Crystal & Case & Theory & Remark & Free-surface segregation energy from a substitutional site in bulk Al$_3$Sc (negative if bound), solute on the Al$_3$Sc fracture surface [eV] \\
\hline
Ru substituting for Al at the coincidence interface of Al3Sc(111) with Ru(0001) & A = 0.87 nm² per solute, coincidence lattice of 3:13 surface meshes, azimuthal rotation 16.1°, Ru strained by 2.7% and 2.7% & r2SCAN & not checked against measurements; an idealized interface, with no sites tried inside the Ru; the conductor would break within itself first & 0.43 \\